Computed values

## isolated Be⁰–Bi⁰ atom pair, classical trajectories on the repulsive branch of the lowest potential curve found, at the stated c.m. energy
scalar-relativistic r2SCAN results
remark: not checked against measurements
momentum-transfer cross section (at 100 eV): 2.80 Å²
momentum-transfer cross section (at 300 eV): 1.55 Å²
momentum-transfer cross section (at 1000 eV): 0.713 Å²
momentum-transfer cross section (at 3000 eV): 0.309 Å²